* Ni3Fe5 in Cmmm, No. 65: r²SCAN width of the hyperbolic range of photon energy 0.00 eV, chroma C* 1, lightness L* 80, redness a* 0.00, yellowness b* 1, least plasma energy over polarisations 6.21 eV